First-principles data

orthorhombic indium titanate in Pnma, gap: HSE06
functional: the Bethe-Salpeter equation (on r2SCAN's bands, from HSE06's gap)
excitation energy of the lowest bright exciton (using the HSE06 band gap): 3.74 eV

monoclinic Al4GeO8 in C2/m, gap: HSE06
functional: the Bethe-Salpeter equation (on r2SCAN's bands, from HSE06's gap)
excitation energy of the lowest bright exciton (using the HSE06 band gap): 5.80 eV

tetragonal Ca3Ta2O8 in I41/a, gap: HSE06
functional: the Bethe-Salpeter equation (on r2SCAN's bands, from HSE06's gap)
excitation energy of the lowest bright exciton (using the HSE06 band gap): 4.83 eV

orthorhombic tellurium tetrafluoride in P212121, gap: HSE06
functional: the Bethe-Salpeter equation (on r2SCAN's bands, from HSE06's gap)
excitation energy of the lowest bright exciton (using the HSE06 band gap): 4.32 eV

orthorhombic rubidium cyanate in Ima2, gap: HSE06
functional: the Bethe-Salpeter equation (on r2SCAN's bands, from HSE06's gap)
excitation energy of the lowest bright exciton (using the HSE06 band gap): 4.60 eV

rhombohedral InPF6 in R-3m, gap: HSE06
functional: the Bethe-Salpeter equation (on r2SCAN's bands, from HSE06's gap)
excitation energy of the lowest bright exciton (using the HSE06 band gap): 4.48 eV

α-zinc pyrovanadate in C2/c, gap: HSE06
functional: the Bethe-Salpeter equation (on r2SCAN's bands, from HSE06's gap)
excitation energy of the lowest bright exciton (using the HSE06 band gap): 3.02 eV

SnGe2O6 in C2/c, gap: HSE06
functional: the Bethe-Salpeter equation (on r2SCAN's bands, from HSE06's gap)
excitation energy of the lowest bright exciton (using the HSE06 band gap): 4.00 eV

K2NiF4-type barium orthostannate, gap: HSE06
functional: the Bethe-Salpeter equation (on r2SCAN's bands, from HSE06's gap)
excitation energy of the lowest bright exciton (using the HSE06 band gap): 4.46 eV

AlSnO3 in P-31m, gap: HSE06
functional: the Bethe-Salpeter equation (on r2SCAN's bands, from HSE06's gap)
excitation energy of the lowest bright exciton (using the HSE06 band gap): 3.13 eV